Calculated properties

(2×1)-reconstructed Si(100) surface with each dimer atom capped by a single Cl, etch step (*Si)2(*SiCl)SiCl + CF3(g) → (*Si)(*SiCl)SiCl(CF3) + *Si• (CF3• breaking the Si-Si back bond), periodic slab with a lateral area of 1.18 nm² by transition-state theory on HSE06-D3(BJ)//r²SCAN+rVV10 with a ωB97M-V cluster correction (remark: r2SCAN+rVV10 missed its lab check on barriers; a higher saddle may lie on the way; a lower path may exist; semilocal DFT tends to lower or remove radicals' barriers) -> log₁₀ of the barrier-crossing rate (s⁻¹ per free site) from the gas phase at 25 °C and 1 Torr -15.9, log₁₀ of the barrier-crossing rate (s⁻¹ per free site) from the gas phase at 250 °C and 1 Torr -8.7, log₁₀ of the barrier-crossing rate (s⁻¹ per free site) from the gas phase at 600 °C and 1 Torr -4.6, log10 of the rate constant in s⁻¹ for reaction from the adsorbed state at 25 °C -6.6
α-cristobalite SiO2(101) with 4.9 single silanols per nm², reaction O-SiH(NMe2)2* + H2O → O-Si(NMe2)2(OH)* + H2 (co-reactant's ligand exchange; following O-H* + SiH(NMe2)3 → O-SiH(NMe2)2* + HNMe2; the grafted Si is bonded to one O of the surface), 1.63 nm² cell by transition-state theory on HSE06-D3(BJ)//r²SCAN+rVV10 with a CCSD(T) cluster correction (remark: r2SCAN+rVV10 missed its lab check on barriers; a higher saddle may lie on the way) -> log10 of the barrier-crossing rate in s⁻¹ per vacant site from the gas phase at 100 °C and 1 Torr -15.9, log10 of the barrier-crossing rate in s⁻¹ per vacant site from the gas phase at 200 °C and 1 Torr -12.3, log10 of the barrier-crossing rate in s⁻¹ per vacant site from the gas phase at 300 °C and 1 Torr -9.9, log10 of the barrier-crossing rate in s⁻¹ per vacant site from the gas phase at 400 °C and 1 Torr -8.2, log10 of the rate constant (s⁻¹) for reaction from the adsorbed state at 100 °C -13.4, log10 of the rate constant (s⁻¹) for reaction from the adsorbed state at 200 °C -8.1
Ge(110), with one F on each top Ge atom, etch step (*Ge)(*GeF)GeF2 + H2O(g) → (*Ge)GeF2(OH) + *GeHF (H2O breaking the Ge-Ge chain bond; once the site has reacted with 1 F2), 1.36 nm² cell by transition-state theory on rev-vdW-DF2//r²SCAN+rVV10 (remark: r2SCAN+rVV10 missed its lab check on barriers) -> log₁₀ of the barrier-crossing rate (s⁻¹ per free site) from the gas phase at 25 °C and 1 Torr -2.5, log₁₀ of the barrier-crossing rate (s⁻¹ per free site) from the gas phase at 250 °C and 1 Torr -0.9, log₁₀ of the barrier-crossing rate (s⁻¹ per free site) from the gas phase at 600 °C and 1 Torr 0.1, log10 of the rate constant in s⁻¹ for reaction from the adsorbed state at 25 °C -1.8, log10 of the rate constant in s⁻¹ for reaction from the adsorbed state at 250 °C 4.1, log10 of the rate constant in s⁻¹ for reaction from the adsorbed state at 600 °C 7.3
GaN(0001) with H background coverage around the reaction site, reaction NH3(g) + CH3* → NH2* + CH4(g) (exchange with a surface group; the molecule's H atom bonds to the surface group's C atom, and the rest of the molecule stays on the surface) at a surface Al atom next to Ga, θ_H = 0.75 ML, neighbouring Ga site occupied by H, cell area 1.05 nm² by transition-state theory on ωB97M-V//r²SCAN+rVV10 (remark: not checked against measurements) -> log10 r (r in s⁻¹ per free site), from the gas phase at 1 Torr and 900 °C 4.6, log10 r (r in s⁻¹ per free site), from the gas phase at 1 Torr and 1100 °C 4.3, log10 of the rate constant in s⁻¹ from the adsorbed state at 700 °C 6.3, log10 of the rate constant in s⁻¹ from the adsorbed state at 900 °C 7.5, log10 of the rate constant in s⁻¹ from the adsorbed state at 1100 °C 8.3